DFT results

The (110) face of Ti-W-Al compound Ti$_2$WAl (space group P4/mmm, No. 123) (6.8 Å film) was studied in r²SCAN, where its mean nearest-neighbour distance equals 2.690 Å, its separation of the film's two opposite outermost atomic planes equals 4.697 Å and its min. internuclear distance equals 2.648 Å.
Within r²SCAN, the (100) face of Nb-Mo compound NbMo$_4$ (space group I4/m, No. 87) (10.6 Å film) is found to have a mean nearest-neighbour distance of 2.656 Å, a separation of the film's two opposite outermost atomic planes of 9.448 Å and a min. internuclear distance of 2.547 Å.